{"formula": "GeSi7C8(21-30)", "sg": "P63mc, #186", "xc": "r2SCAN", "remark": "may be polar", "γ_surf [J m⁻²]": 3.0}